Simulation summary

r2SCAN+rVV10 shifted to the HSE06 gap gives Rb2Cd2Te2Se [C2/m, monoclinic] a calculated energy difference ΔE (absorption onset minus band gap) of 0.13 eV, a direct-transition absorption onset at α = 10 × 10⁴ cm⁻¹ of 2.95 eV, a direct contribution to the absorption coefficient at 589 nm of 0.00 per μm and a limiting efficiency of a 0.5-micrometre-thick solar cell based on the direct absorption spectrum of 15.5 %. r2SCAN+U shifted to the HSE06 gap gives CaMg14CrO16 [Pmmm, orthorhombic] a calculated energy difference ΔE (absorption onset minus band gap) of 0.94 eV, a direct-transition absorption onset at α = 10 × 10⁴ cm⁻¹ of 3.07 eV, a direct contribution to the absorption coefficient at 589 nm of 0.00 per μm and a limiting efficiency of a 0.5-micrometre-thick solar cell based on the direct absorption spectrum of 1.4 %. r2SCAN+rVV10 shifted to the HSE06 gap gives Rb2MnS3 [Cmce, orthorhombic] a calculated energy difference ΔE (absorption onset minus band gap) of 0.18 eV, a direct-transition absorption onset at α = 10 × 10⁴ cm⁻¹ of 1.42 eV, a direct contribution to the absorption coefficient at 589 nm of 34 per μm and a limiting efficiency of a 0.5-micrometre-thick solar cell based on the direct absorption spectrum of 21.6 %. r2SCAN+rVV10 shifted to the HSE06 gap gives PaNCl [Pmmn, orthorhombic] a calculated energy difference ΔE (absorption onset minus band gap) of 0.26 eV, a direct-transition absorption onset at α = 10 × 10⁴ cm⁻¹ of 1.61 eV, a direct contribution to the absorption coefficient at 589 nm of 32 per μm and a limiting efficiency of a 0.5-micrometre-thick solar cell based on the direct absorption spectrum of 24.1 %.